Simulation summary

Bi2SiO5 (Cmc21), -1% uniaxial strain along [100] / r2SCAN / lowest Γ-point phonon frequency excluding acoustic modes (imaginary reported as negative) 56.93 cm⁻¹ / orientationally averaged electronic relative permittivity ε<sub>r</sub>,∞ 4.570 / zero-frequency electronic refractive index (directional average) 2.138
Cd<sub>3</sub>Sn<sub>3</sub>S<sub>4</sub>Se<sub>2</sub> (P3m1, #156) / PBEsol / lowest Γ-point phonon frequency excluding acoustic modes (imaginary reported as negative) 38.24 cm⁻¹